DFT results

| compound | symmetry | system | method | result |
|---|---|---|---|---|
| monoclinic RbSc5Te8 | C2/m | +2% uniaxial deformation along [100] | r2SCAN | distance from rubidium to the furthest atom in its first coordination sphere 4.231 Å; average transverse strain -0.486 % |
| Cs2KRbMg2Cd2Sb4 | Fmm2 | - | HSE06 | distance from rubidium to the furthest atom in its first coordination sphere 4.390 Å |